Fm-3m KF(100) on Cmc21 Bi2SiO5(100)
functional: r²SCAN+rVV10 with HSE06 band edges
band offset VBM(KF) − VBM(Bi2SiO5): -2.49 eV
band offset CBM(KF) − CBM(Bi2SiO5): 2.17 eV

BeF2(10-11) [P3_121] on top of SnO2(100) [P4_2/mnm]
functional: r²SCAN+rVV10 with HSE06 band edges
band offset VBM(BeF2) − VBM(SnO2): -2.68 eV
band offset CBM(BeF2) − CBM(SnO2): 5.54 eV

Fm-3m NaF(100) on Pmn21 AgCu2PS4(110)
functional: r²SCAN+rVV10 with HSE06 band edges
band offset VBM(NaF) − VBM(AgCu2PS4): -3.09 eV
band offset CBM(NaF) − CBM(AgCu2PS4): 3.25 eV

Sb2Se3(101) [Pnma] on top of Cu2SiSe3(010) [Cc]
functional: r²SCAN+rVV10 with HSE06 band edges
band offset VBM(Sb2Se3) − VBM(Cu2SiSe3): -0.670 eV
band offset CBM(Sb2Se3) − CBM(Cu2SiSe3): -0.743 eV